Simulation summary

PET-OMat-S (machine-learned potential) gives monoclinic CaH₄Mg₃N₄ (P2, No. 3) a formation energy from the elements of -0.66 eV per atom.
GGA-PBEsol gives cubic Sn₇Pb intermetallic (P4̄3m, No. 215) a formation energy from the elements of 0.05 eV per atom.
r2SCAN+D4 gives cubic FLi₆O₅P (F4̄3m, No. 216) a formation energy from the elements of -2.44 eV per atom.
r²SCAN gives rhombohedral sodium osmium fluoride (NaOsF₆) (R3̄m, No. 166) a formation energy from the elements of -2.30 eV per atom.
TM predicts that SnGe12Si3 (P3m1) (remark: doubtful: it includes the strain energy of another functional's geometry) has a formation energy from the elements of 0.05 eV per atom.
HSE06 predicts that rhombohedral scandium tantalum phosphide (ScTaP₂) (R3̄m, No. 166) has a formation energy from the elements of -1.18 eV per atom.
GGA-PBEsol predicts that Cd8SeTe7 (P-42m) has a formation energy from the elements of -0.40 eV per atom.
GGA-PBEsol gives BaPbZr2O6 (Imm2) a formation energy from the elements of -2.95 eV per atom.
GGA-PBEsol gives tetragonal TaW₄ intermetallic (I4/m, No. 87) a formation energy from the elements of -0.08 eV per atom.
HSE06 gives Ta2AsP (R3m) (remark: doubtful: it includes the strain energy of another functional's geometry) a formation energy from the elements of -0.56 eV per atom.
LDA gives PtCl2Br2 (P2/m) a formation energy from the elements of -0.72 eV per atom.
HSE06 gives tetragonal CdZn₂Ga intermetallic (P4/mmm, No. 123) a formation energy from the elements of 0.08 eV per atom.
AM05 predicts that trigonal potassium iridium telluride (KIrTe₂) (P3̄m1, No. 164) has a formation energy from the elements of -0.46 eV per atom.
rVV10 predicts that trigonal manganese nickel palladium oxide (MnNiPdO₆) (P312, No. 149) has a formation energy from the elements of -1.03 eV per atom.
PBEsol+D3 predicts that tetragonal CsFRb₂Te (P4/mmm, No. 123) has a formation energy from the elements of -1.91 eV per atom.
WC gives tetragonal CaMgIn intermetallic (I4/mmm, No. 139) (remark: doubtful: it includes the strain energy of another functional's geometry) a formation energy from the elements of -0.32 eV per atom.
r²SCAN predicts that tetragonal CN₂Nb₂Zr (I4/mmm, No. 139) has a formation energy from the elements of -1.15 eV per atom.
r2SCAN+rVV10 predicts that VTiTaO6 (P42nm) (remark: doubtful: it includes the strain energy of another functional's geometry) has a formation energy from the elements of -3.12 eV per atom.
r²SCAN gives Zr3Au3Cu2 (P-62m) a formation energy from the elements of -0.42 eV per atom.
WC gives monoclinic Cs₃RbAg₂Bi₂ intermetallic (Pm, No. 6) (remark: doubtful: it includes the strain energy of another functional's geometry) a formation energy from the elements of -0.31 eV per atom.
MS0 gives tetragonal SrTiPt intermetallic (P4/nmm, No. 129) a formation energy from the elements of -0.68 eV per atom.
MACE-MPA-0+D3(BJ) (machine-learned potential) gives monoclinic Bi₂Br₄ClI (Cm, No. 8) a formation energy from the elements of -1.05 eV per atom.
r²SCAN gives tetragonal GeSi₇VW₃ (P4mm, No. 99) a formation energy from the elements of -0.28 eV per atom.
r2SCAN+D3(BJ) gives AlNbO4 (I-4m2) (started as Imm2) a formation energy from the elements of -3.01 eV per atom.
LDA predicts that tetragonal zirconium hafnium copper nitride (ZrHf₂CuN) (P4/mmm, No. 123) has a formation energy from the elements of -0.95 eV per atom.
MS1 predicts that tetragonal ordered Hf₀.₇₅Zr₀.₂₅C (P4/mmm, No. 123) has a formation energy from the elements of -0.95 eV per atom.
HSE06 predicts that Ni3In2Ag (P6/mmm) (remark: doubtful: it includes the strain energy of another functional's geometry) has a formation energy from the elements of 0.05 eV per atom.
HSE06 predicts that InGeSb (P213) has a formation energy from the elements of 0.25 eV per atom.
PBEsol+D3 predicts that rhombohedral CdMg₂O₆Te (R3, No. 146) has a formation energy from the elements of -1.93 eV per atom.
r2SCAN+SOC predicts that hexagonal barium lithium gold arsenide (Ba₂LiAuAs₂) (P6̄m2, No. 187) has a formation energy from the elements of -1.14 eV per atom.
RPA@r2SCAN gives cubic HfAuAl intermetallic (F4̄3m, No. 216) a formation energy from the elements of -0.50 eV per atom.
rVV10 gives monoclinic PtS₃Te₃Zr₂ (Cm, No. 8) a formation energy from the elements of -0.92 eV per atom.